DFT results

[DFT-PBE] Pd5Al3 [Pbam], under biaxial strain of -3% in the (010) plane: density of states within about 0.4 eV of the Fermi level = 0.283 states/eV per atom